Computed values

1. tetragonal IrTaTi₂ (P4₂/mmc): r2SCAN meta-GGA logarithmic volume derivative of the magnetic moment 1.86, B 204 GPa
2. orthorhombic Cu₅Zn (Cmmm): r2SCAN meta-GGA real relative permittivity (n² − k²) at 633 nm -13, imaginary part of the dielectric function at 633 nm 4.0
3. monoclinic CeO₅U (C2/c): r2SCAN shifted to the HSE06 gap n_c(589 nm) 2.16, refractive index at 589 nm for light polarized along b 2.31, refractive index at 589 nm normal to the bc plane 2.45
4. orthorhombic CsCuF₅Ni (Imma): r2SCAN+U electric field gradient (EFG) V_zz at cesium nuclei 7.06 ×10²¹ V/m², quadrupole asymmetry parameter for cesium 0.20, size of the Cs NMR quadrupolar coupling C_Q 0.585 MHz, highest pure quadrupole resonance frequency of cesium 0.125 MHz, electric field gradient (EFG) V_zz at copper nuclei -9.38 ×10²¹ V/m², quadrupole asymmetry parameter for copper 0.02
5. hexagonal RhYZr (P6̄2m): r2SCAN meta-GGA interband imaginary permittivity ε″ at 0.5 eV 51, interband imaginary permittivity ε″ at 0.75 eV 28, interband imaginary permittivity ε″ at 1 eV 29, interband imaginary permittivity ε″ at 1.25 eV 26, interband imaginary permittivity ε″ at 1.5 eV 26, interband imaginary permittivity ε″ at 2 eV 14
6. monoclinic C₁₂H₃₂N₂O₉ (C2): r2SCAN + spin-orbit coupling r2SCAN gap with SOC 5.30 eV
7. monoclinic RhZn₁₃ (C2/m): r2SCAN meta-GGA DOS at E_F 0.20 per eV per atom
8. orthorhombic Al₂Sr₆Zn (Immm): r2SCAN meta-GGA Sr 4d partial density of states at the Fermi level per eV per Sr atom 0.56, Zn 3d partial density of states at the Fermi level per eV per Zn atom 0.001, Al 3p partial density of states at the Fermi level per eV per Al atom 0.75
9. triclinic Pd₂PtZn₉ (P1̄): r2SCAN meta-GGA plasma energy 5.51 eV, rms electron group velocity at E_F 8.95 ×10⁵ m/s, resistivity–mean free path product (ρλ) 15.5 ×10⁻¹⁶ Ω m², lowest Drude plasma frequency 4.95 eV, ω_p,max 6.22 eV, product of resistivity and electron mean free path along the most favourable axis 12.5 ×10⁻¹⁶ Ω m²
10. BaNiIrGe2 (I-4m2): r2SCAN meta-GGA real relative permittivity (n² − k²) at 633 nm -4.0, imaginary part of the dielectric function at 633 nm 16
11. monoclinic AmAuBr₆ (C2/m): r2SCAN+rVV10 V/N 32.0 Å^3/atom
12. tetragonal BaSr₂Zn₃ (P4/mmm): r2SCAN meta-GGA maximum ρλ over the transport axes 21.1 ×10⁻¹⁶ Ω m²
13. monoclinic LiPaTe₄Tl₂ (P2/m): r2SCAN+rVV10 Te 5s orbital occupancy per atom 1.7, occupied Te 5s band center relative to the valence band maximum -10.55 eV, Te 5p orbital occupancy per atom 4.3, occupied Te 5p band center relative to the valence band maximum -2.05 eV
14. K2ReCl5F (I4mm): r2SCAN+rVV10 V/N 24.6 Å^3/atom
15. monoclinic BrCY (C2/m): r2SCAN+rVV10 (remark: metallic, and in good metals electrons carry most of the heat) K/μ 1.87, v_l 3.55 km/s, sound velocity v_T (shear mode) 1.98 km/s, average sound velocity 2.21 km/s, Debye characteristic temperature 237 K, theoretical minimum κ_L 0.54 W m⁻¹ K⁻¹
16. orthorhombic Ba₃Br₂O₄Te (Amm2): HSE06 hybrid DFT theoretical energy gap 4.47 eV